DFT results

orthorhombic AuMg2 in #62 by r2SCAN → density of states at the Fermi energy including spin-orbit interaction 0.34 per eV per atom
hexagonal IrLa3Mg3Pt2 in #189 by r2SCAN → density of states at the Fermi energy including spin-orbit interaction 0.70 per eV per atom, cohesive energy including spin-orbit coupling 4.54 eV atom⁻¹